Computed values

crystal	symmetry	system	method	result
CSi$_3$	Imm2	-	CHGNet 0.3.0 (machine-learned potential)	lowest Γ-point phonon frequency excluding acoustic modes (imaginary reported as negative) 81.62 cm-1
Pb$_2$S$_2$SeZn	C2/c	-	DFT (r2SCAN)	lowest Γ-point phonon frequency excluding acoustic modes (imaginary reported as negative) -122.1 cm-1
HfSeTe	P3m1	+3% (0001) biaxial strain	HSE12s	calculated E$_g$ 0.77 eV
HfO$_6$Sn$_2$	P$\bar{3}$1m	+1.2% uniaxial strain parallel to [0001]	hybrid DFT (HSE06)	calculated E$_g$ 4.90 eV
Cu2CdSnTeS3	Cm	-	DFT (r2SCAN)	mean Te–neighbor distance (4 nearest neighbors) 2.672 Å; mean S–neighbor distance (4 nearest neighbors) 2.419 Å
Al$_4$GeO$_8$	C2/m	-1% uniaxial strain parallel to [100]	DFT (r2SCAN)	lowest Γ-point phonon frequency excluding acoustic modes (imaginary reported as negative) 174.3 cm-1; orientationally averaged electronic relative permittivity ε$_r$,∞ 3.032; static refractive index n(0) averaged over directions 1.741
CuInMgSn	P3m1	-	DFT (LDA)	enthalpy of formation -0.04 eV atom⁻¹
GeHfO$_4$	Cmmm	-	DFT (PBEsol)	static relative permittivity 20.4